First-principles data

Task: estimate the rev-vdW-DF2//r2SCAN+rVV10 result for the reaction Cl* + AsH3 → AsH2* + HCl on Si$_{0.5}$Ge$_{0.5}$(100)-(2×1) slab with one Cl adsorbed on each atom of the surface dimers (lateral cell area: 1.22 nm²) (remark: r2SCAN+rVV10 missed its lab check on barriers; one random arrangement of the alloy).
Answer: E$_{TS}$ − E$_{IS}$, with the adsorbed state as initial state (IS) 0.99 eV and apparent barrier (transition state vs. separated reactants) 0.85 eV